First-principles data

Q: What does DFT-PBE give for cubic rubidium hexaiodoplatinate?
A: The formation enthalpy is -0.92 eV/atom.

Q: What does DFT-PBEsol give for HfO6Sr2Ti (space group Amm2) (+1% (001) biaxial strain)?
A: The strain energy Es is 2.399 meV/atom and the half-trace of the in-plane stress tensor (compression negative) is 3.160 GPa.